Calculated properties

YGaN$_2$ [P3m1], +1.2% (0001) biaxial strain by DFT-r2SCAN (remark: doubtful: it includes the strain energy of another functional's geometry) -> elastic strain energy 0.954 meV per atom
NaMnF$_3$ [Pm$\bar{3}$m] by WC -> total magnetic moment per atom 0.00 μ_B/atom